amorphous In-Ga-Zn oxide (In:Ga:Zn = 1:4:1), O atom (bonded to 3 Ga and 1 Zn; 3.76 Å from the defect) at interstitial H (charge -1; as H on metal; nearest metals Zn at 1.8 Å, In at 1.9 Å, Ga at 2.9 Å, Zn at 2.9 Å and In at 3.1 Å) | LAK on r2SCAN geometries (remark: such values missed their lab check; a learned potential made the glass; usually not the lowest form at this charge) | quadrupole coupling C_Q of ¹⁷O 2.26 MHz
amorphous InGaO_x (In/Ga = 2/1), O atom (bonded to 1 In and 2 Ga at 1.83 to 2.25 Å), defect-free, melt-quenched sample 8 | r2SCAN with semicore states (remark: such values missed their lab check; a learned potential made the glass) | quadrupole coupling C_Q of ¹⁷O 5.50 MHz
amorphous InGaO_x (In/Ga = 3/1), O atom (bonded to 2 In and 1 Ga; 1.99 Å from the defect) at interstitial H (charge -1; as a hydroxyl; nearest metals Ga at 2.3 Å, In at 2.6 Å, In at 2.8 Å, Ga at 3.0 Å and In at 3.3 Å) | DFT-r2SCAN (remark: such values missed their lab check; a learned potential made the glass; the structure isn't a minimum in HSE06; it may ionize in a larger cell; metals trap two of the electrons, and in HSE06 such forms are almost never as stable as charge +1; includes a lasting rearrangement of the glass) | quadrupole coupling C_Q of ¹⁷O 5.59 MHz | field-gradient asymmetry η 0.55
amorphous InGaO_x (In/Ga = 1/5), O atom (bonded to 1 In and 2 Ga; 3.75 Å from the defect) at an O vacancy holding one H (charge +1; as H on metal; the missing O was bonded to 1 In and 2 Ga; nearest metals Ga at 1.9 Å, Ga at 2.1 Å, In at 2.2 Å, Ga at 3.6 Å and Ga at 3.6 Å) | DFT-r2SCAN (remark: such values missed their lab check; a learned potential made the glass) | quadrupole coupling C_Q of ¹⁷O 3.79 MHz | field-gradient asymmetry η 0.52
amorphous GaZnO_x (Ga/Zn = 5/1), O atom (bonded to 2 Ga and 1 Zn; 2.95 Å from the defect) at an O vacancy (charge +2; the missing O was bonded to 3 Ga; nearest metals Ga at 1.9 Å, Ga at 2.8 Å, Ga at 2.9 Å, Ga at 3.1 Å and Ga at 3.6 Å) | DFT-r2SCAN (remark: such values missed their lab check; a learned potential made the glass; includes a lasting rearrangement of the glass) | quadrupole coupling C_Q of ¹⁷O 4.36 MHz | field-gradient asymmetry η 0.61
amorphous In-Ga-Zn-O (In:Ga:Zn = 1:3:6), O atom (bonded to 4 Zn; 3.34 Å from the defect) at interstitial H (charge +1; as a hydroxyl; nearest metals Zn at 2.5 Å, Ga at 2.7 Å, In at 2.8 Å, Zn at 3.0 Å and Zn at 3.1 Å) | LAK on r2SCAN geometries (remark: such values missed their lab check; a learned potential made the glass) | quadrupole coupling C_Q of ¹⁷O -2.41 MHz
amorphous In-Ga-Zn oxide (In:Ga:Zn = 2:3:1), O atom (bonded to 1 In and 2 Ga; 2.98 Å from the defect) at an O vacancy (charge 0; the missing O was bonded to 1 In and 2 Ga; nearest metals Ga at 1.7 Å, Ga at 1.8 Å, In at 2.6 Å, In at 3.2 Å and Zn at 3.5 Å) | HSE06 on r2SCAN geometries (remark: such values missed their lab check; a learned potential made the glass) | quadrupole coupling C_Q of ¹⁷O 4.41 MHz
amorphous In-Ga-Zn-O (In:Ga:Zn = 2:1:3), O atom (bonded to 1 In and 3 Zn; 3.95 Å from the defect) at an O vacancy holding two H (charge 0; as two H on metals; the missing O was bonded to 3 In and 1 Zn; nearest metals In at 2.0 Å, Zn at 2.3 Å, In at 2.5 Å, In at 2.5 Å and Zn at 2.6 Å) | LAK on r2SCAN geometries (remark: such values missed their lab check; a learned potential made the glass) | quadrupole coupling C_Q of ¹⁷O -2.71 MHz
amorphous Ga-Zn oxide (Ga:Zn = 1:1), O atom (bonded to 2 Ga and 2 Zn; to 1 Ga and 2 Zn without the defect; 3.14 Å from the defect) at an O vacancy (charge +2; the missing O was bonded to 2 Ga and 1 Zn; nearest metals Zn at 1.8 Å, Ga at 2.0 Å, Ga at 2.4 Å, Ga at 3.0 Å and Zn at 3.2 Å) | HSE06 on r2SCAN geometries (remark: such values missed their lab check; a learned potential made the glass) | quadrupole coupling C_Q of ¹⁷O 2.51 MHz
amorphous Ga-Zn oxide (Ga:Zn = 1:5), O atom (bonded to 4 Zn; 3.19 Å from the defect) at interstitial H (charge -1; as H on metal; nearest metals Zn at 1.5 Å, Zn at 2.0 Å, Zn at 2.7 Å, Zn at 2.8 Å and Zn at 3.0 Å) | DFT-r2SCAN (remark: such values missed their lab check; a learned potential made the glass; usually not the lowest form at this charge) | quadrupole coupling C_Q of ¹⁷O 2.53 MHz | field-gradient asymmetry η 0.37
amorphous Ga2O3, O atom (bonded to 4 Ga at 1.85 to 2.16 Å), defect-free, quenched sample 6 | r2SCAN with semicore states (remark: such values missed their lab check; a learned potential made the glass) | quadrupole coupling C_Q of ¹⁷O 2.08 MHz
amorphous GaZnO_x (Ga/Zn = 2/1), O atom (bonded to 2 Ga and 1 Zn at 1.83 to 1.97 Å), defect-free, melt-quenched sample 8 | LAK on r2SCAN geometries (remark: such values missed their lab check; a learned potential made the glass) | quadrupole coupling C_Q of ¹⁷O 4.95 MHz